KFeFCl2 (P4/mmm, tetragonal), Br substituting for F (BrF), substitution level 1/6; DFT (r2SCAN); M_tot per cell 0.000 μB; maximum local spin moment 3.483 μB
ordered Hf0.5Ti0.5O2 (Pnc2, orthorhombic), Sc substituting for Ti (ScTi), substitution level 1/4; SCAN+rVV10; M_tot per cell 1 μB; maximum local spin moment 0.168 μB
Rb2ScInCl6 (R-3, rhombohedral), neutral H interstitial defect (H(i)), supercell of 30 atoms; r2SCAN+D3(BJ)-ATM; M_tot per cell 1 μB
chalcopyrite-type CuPN2, Cr substituting for P (CrP), substitution level 1/8; DFT (r2SCAN); M_tot per cell 1 μB; maximum local spin moment 1.434 μB